Simulation summary

CdInPSe(01-18) (space group R3m); r²SCAN+rVV10; surface energy γ 0.7 J/m^2
Pt2Ge (space group I4/mmm), (111) surface; r²SCAN; surface energy γ 1.4 J/m^2
IrNd3(021) (space group Pnma); r²SCAN; surface energy γ 0.9 J/m^2
Ni3SiTi2(11-21) (space group P63/mmc); r²SCAN; surface energy γ 2.5 J/m^2
Cu2Se4TiZn(230) (space group Pmn21); r²SCAN; surface energy γ 0.3 J/m^2
LaLi4P2(10-17) (space group R-3m); r²SCAN; surface energy γ 0.8 J/m^2
AsIn3P2(13-3) (space group Cc); r²SCAN+rVV10; surface energy γ 0.8 J/m^2
RaGd2O4 (space group Pnma), (302) surface, no spin; r²SCAN; surface energy γ 1.1 J/m^2
B2BaGe2Na4O30Si10(100) (space group P-1); r²SCAN; surface energy γ 1.1 J/m^2
Au4K3(010) (space group Immm); r²SCAN; surface energy γ 0.2 J/m^2
inverse perovskite Eu3OPb(110); r²SCAN; surface energy γ 0.8 J/m^2
Cu10MgY(10-17) (space group R3m); r²SCAN; surface energy γ 1.5 J/m^2